Computed values

| Formula | Space group | System | Functional | Remark | Result |
|---|---|---|---|---|---|
| ZnTe | F-43m | P on Te's site, charge -1, no free-carrier scattering, 1e20 defects/cm³ | r²SCAN + T-matrix and Boltzmann transport | this method missed its lab check on dopants that give free carriers; the defect's scattering is probably a little low | average defect scattering rate of 0.5 THz phonons from the force-constant difference alone 0.017 ns⁻¹; average defect scattering rate of 1 THz phonons from the force-constant difference alone 0.56 ns⁻¹; average defect scattering rate of 1.5 THz phonons from the force-constant difference alone 8.3 ns⁻¹; average defect scattering rate of 2 THz phonons from the force-constant difference alone 26 ns⁻¹ |
| indium gallium zinc oxide | R3m | Au_In defect, ordered model, charge +2, no free-carrier scattering, 1e20 defects/cm³ | r²SCAN + T-matrix and Boltzmann transport | this method missed its lab check on dopants that give free carriers; the defect's scattering is probably a little low; the change in the bonds probably reaches beyond the atoms calculated; the real, disordered material conducts heat much less well | average defect scattering rate of 0.5 THz phonons from the force-constant difference alone 0.031 ns⁻¹; average defect scattering rate of 1 THz phonons from the force-constant difference alone 0.46 ns⁻¹; average defect scattering rate of 1.5 THz phonons from the force-constant difference alone 2.5 ns⁻¹ |
| ZB gallium(III) arsenide | - | Bᵢ defect, charge -1, no free-carrier scattering, 1e20 defects/cm³ | HSE06 (partly with r²SCAN force constants) + T-matrix and Boltzmann transport | the same calculation in r2SCAN missed its lab check on dopants that give free carriers; the defect's scattering is probably a little low; from a small supercell, whose images affect the defect strongly | average defect scattering rate of 0.5 THz phonons from the force-constant difference alone 0.23 ns⁻¹; average defect scattering rate of 1 THz phonons from the force-constant difference alone 6.1 ns⁻¹; average defect scattering rate of 1.5 THz phonons from the force-constant difference alone 72 ns⁻¹; average defect scattering rate of 2 THz phonons from the force-constant difference alone 110 ns⁻¹; average defect scattering rate of 3 THz phonons from the force-constant difference alone 120 ns⁻¹; average defect scattering rate of 4 THz phonons from the force-constant difference alone 100 ns⁻¹ |
| α-gallia | - | Fe_Ga defect, charge +2, 3 unpaired electrons, no free-carrier scattering, 1e20 defects/cm³ | PBEsol (partly with r²SCAN force constants) + T-matrix and Boltzmann transport | the same calculation in r2SCAN missed its lab check on dopants that give free carriers; the defect's scattering is probably a little low; leaves out scattering by the defect's spin or reorientation | average defect scattering rate of 1.5 THz phonons from the force-constant difference alone 1.7 ns⁻¹; average defect scattering rate of 2 THz phonons from the force-constant difference alone 7.1 ns⁻¹; average defect scattering rate of 3 THz phonons from the force-constant difference alone 96 ns⁻¹; average defect scattering rate of 4 THz phonons from the force-constant difference alone 66 ns⁻¹; average defect scattering rate of 6 THz phonons from the force-constant difference alone 87 ns⁻¹; average defect scattering rate of 8 THz phonons from the force-constant difference alone 110 ns⁻¹ |